First-principles data

compound, symmetry, system, method, remark, solution energy E_sol excluding zero-point energy [eV], ZPE-corrected solution energy (ZPE from r2SCAN) [eV]
Ti5Si3, P6_3/mcm, "one O atom captured by the Ti monovacancy, the lowest of the inequivalent Ti sites, O next to 5 Ti, including the vacancy's formation, O taken from O2 gas, removed Ti referred to the pure element", RPBE on rescaled r2SCAN geometries, not checked against measurements; a site further from the vacancy may bind it more, -1.66, -1.63